Simulation summary

| Compound | Symmetry | Case | Theory | Work function [eV] |
|---|---|---|---|---|
| Mg3Y3PtSi2 (magnesium yttrium platinum silicide) | P-62m | (10-10) surface, 6.2 Å slab | LDA | 2.7 |